Formula  Theory  Activation entropy at 298 K and 1 bar relative to the separated reactants on the singlet surface [J/(mol K)]  ZPE(TS) − ΣZPE(isolated reactants) for the singlet path [kJ mol⁻¹]
gas-phase silylation MgCp2 + SiH4 → Mg(SiH3)Cp + CpH  ωB97X-D3(BJ)  -115.2  -4.0